zinc oxide [P63mc, hexagonal], substitutional Co on the Zn site at the (10-10) IDB*, charge 0
functional: r²SCAN
Bader charge of Co (on the site nearest the fault plane): 1.28 e
distance from Co to its nearest atom (on the site nearest the fault plane): 1.958 Å
Bader charge of Co (far from the fault): 1.28 e
distance from Co to its nearest atom (far from the fault): 1.973 Å
relaxation volume (far from the fault): 0.0 Å³

Cu (111), bare, reaction Hf(OtBu)4 → C16H35HfO4* + H* (by C-H scission; Hf(OtBu)4 = tetrakis(tert-butoxo)hafnium) at a full inhibitor layer of butanethiol (bound by BuSH → C4H9S* + ½ H2; 6.1 per nm²), less one molecule per cell,, 1.48 nm² cell
functional: r2SCAN+rVV10
remark: not checked against measurements; a surface atom is drawn up, over an unknown barrier; an unconfirmed saddle
transition-state energy (relative to the separated reactants): 1.84 eV
activation barrier (from the adsorbed state): 2.72 eV
shift of the transition-state energy by the inhibitor (inhibited less uninhibited surface, each at its best site): 2.19 eV

the gas-phase reaction TaF5(PMe3) → TaF5 + PMe3
functional: r2SCAN-D4//PBE0-D3(BJ)
remark: not checked against measurements
bond dissociation enthalpy at 298 K: 119.2 kJ/mol

lone Cu adatom on a suspended h-BN sheet, one layer thick, with one SW defect, where it lands from above, in a periodic sheet of 72 atoms
functional: HSE06+rVV10 on r2SCAN+rVV10 geometries
remark: the atom heals the defect
highest filled level relative to the vacuum (on the atom's side): -4.20 eV
lowest empty level relative to the vacuum (on the atom's side): -2.70 eV

a free-standing (010) film of 6 cation layers cut from monoclinic (P21/c) ZrO2, bare
functional: HSE06 on r2SCAN+rVV10 geometries
remark: not checked against measurements
surface energy (mean of both faces): 1.30 J/m2
energy relative to the bulk monoclinic (P21/c) phase: 361.4 meV per cation
magnitude of the difference between its faces' vacuum levels: 0.00 eV

Ge-alloyed polar Pca2₁ Hf0.5Zr0.5O2 with Ge on 3.12% of cation sites, stress-free, one quasi-random Zr16Hf15GeO64 cell, single domain, axis 1 the long one and 3 along the polarization as counted from fluorite
functional: GGA-PBEsol
remark: not checked against measurements
piezoelectric constant e33: -1.51 C/m²
piezoelectric constant e31: -1.80 C/m²
piezoelectric constant e32: -1.65 C/m²
piezoelectric constant e15: -0.30 C/m²
piezoelectric constant e24: 0.78 C/m²

interstitial oxygen in amorphous indium zinc oxide (In:Zn = 1:3), at a site where it rests at charge 0 as a peroxide ion, with O bonded to Zn at 2.00 Å, Zn at 2.08 Å, Zn at 2.22 Å, and O bonded to Zn at 2.04 Å, In at 2.13 Å, Zn at 2.13 Å, Fermi level at the conduction band minimum, against ½O2
functional: HSE06 (relaxed in HSE06)
remark: a learned potential made the glass; not checked against measurements, and a related check on crystals missed; one site in one model
formation energy (charge 0): 1.00 eV
formation energy (charge -2): -0.19 eV

bare C54-TiSi2(001), C atom (bonded to 3 H and N; one of 2 alike) of intact adsorbed HNMe2, coverage 0.64 per nm²
functional: PBEsol ΔSCF on r2SCAN+rVV10 geometries
remark: not checked against measurements; the thin slab distorts; the surface is metastable, as it has a lower form
core-level C 1s binding-energy shift (relative to C bonded to 3 H and N in gaseous HNMe2, after adding the adsorbate-free surface's work function): -1.22 eV